Computed values

The (112) surface of TaVPt6 (space group P4/mmm) was studied in DFT (r2SCAN), where its surface energy per unit area equals 1.96 J/m².

the CuTe5Y3 (133) surface (space group Cm) was studied in DFT (r2SCAN), where its surface energy per unit area equals 0.42 J/m².

The (311) surface of LiAl2H7 (space group C2/c) was studied in DFT (r2SCAN), where its surface energy per unit area equals 0.54 J/m².

Within DFT (r2SCAN), the (110) surface of KCo3Ru4O12 (space group Im-3) is found to have a surface energy per unit area of 1.44 J/m².

the Cs12Pb5S4Sn3Ti (01-1) surface (space group P1) was studied in r2SCAN+rVV10 (remark: may be polar), where its surface energy per unit area equals 0.26 J/m².

Within r2SCAN+U, the LaMnO6SbSr (011) surface (space group Pc) (remark: may be polar) is found to have a surface energy per unit area of 1.30 J/m².

Within DFT (r2SCAN), the Co4Fe9 (121) surface (space group I4/m) is found to have a surface energy per unit area of 2.86 J/m².

Within r2SCAN+U, the (210) surface of beta-MnO2 (space group P42/mnm) (remark: may be polar) is found to have a surface energy per unit area of 1.52 J/m².

the Ge5Mn3Ni24 (111) surface (space group Pm-3m) was studied in DFT (r2SCAN), where its surface energy per unit area equals 1.84 J/m².

the FePt6Tm (113) surface (space group P4/mmm) was studied in DFT (r2SCAN), where its surface energy per unit area equals 1.99 J/m².

Within DFT (PBEsol), the GeRu4Ta3 (321) surface (space group Im-3m) is found to have a surface energy per unit area of 1.86 J/m².

Within DFT (r2SCAN), the Al2CoMn (111) surface (space group I4/mmm) is found to have a surface energy per unit area of 1.91 J/m².

Within DFT (r2SCAN), the (10-12) surface of Zn3AuInO5 (space group P3m1) (remark: may be polar) is found to have a surface energy per unit area of 1.19 J/m².

the Fe8Nb3Zr (20-21) surface (space group P3m1) was studied in DFT (PBEsol), where its surface energy per unit area equals 3.05 J/m².

Within DFT (r2SCAN), the Fe2Ge2La (104) surface (space group I4/mmm) is found to have a surface energy per unit area of 1.19 J/m².

The (001) surface of Ta4Mn5CoAl2 (space group P-4m2) was studied in DFT (r2SCAN), where its surface energy per unit area equals 2.33 J/m².

The (10-10) surface of Fe6NiIr3 (space group R3m) was studied in DFT (r2SCAN), where its surface energy per unit area equals 2.50 J/m².

Within DFT (r2SCAN), the HfZn3 (112) surface (space group Imma) (remark: perhaps lowered by a distortion) is found to have a surface energy per unit area of 1.69 J/m².

The (211) surface of rock-salt CrN (space group Fm-3m) was studied in DFT (r2SCAN) (remark: may be polar), where its surface energy per unit area equals 3.11 J/m².

the AgF6NiRb (100) surface (space group F-43m) was studied in r2SCAN+U (remark: may be polar), where its surface energy per unit area equals 0.42 J/m².

Within DFT (r2SCAN), the Al16Os7Sc6 (331) surface (space group Fm-3m) is found to have a surface energy per unit area of 1.93 J/m².

the B2NiO6Si (10-14) surface (space group R-3) was studied in DFT (r2SCAN), where its surface energy per unit area equals 0.97 J/m².

Within DFT (r2SCAN), the AlHf2IrLi2PtSn (0001) surface (space group R3m) (remark: may be polar) is found to have a surface energy per unit area of 1.64 J/m².

Within DFT (r2SCAN), the face-centered cubic Au (110) surface is found to have a surface energy per unit area of 1.00 J/m². In the lab, Au (fcc, Fm-3m) shows a mean surface energy of 1.4 J/m².